Simulation summary

| formula | symmetry | case | theory | remark | result |
|---|---|---|---|---|---|
| SrCaNH | R3m | - | HSE | - | lattice constant a 3.683 Å; lattice constant c 18.32 Å; density 3.304 g/cm³; mean distance to the nearest neighbour 2.538 Å |
| NaLiTlSb | R3m | - | GGA-PBEsol | doubtful: it relaxed to a cell whose proportions differ from the given one's by over 8% | bulk modulus 18 GPa |
| seleninyl fluoride | Pca2_1 | at 4 GPa | GW (G₀W₀@r²SCAN) | - | calculated band gap 6.11 eV |
| Hf2WIn | P4/mmm | - | r²SCAN | - | lowest optical phonon at the zone centre (negative if imaginary) 98.02 cm⁻¹ |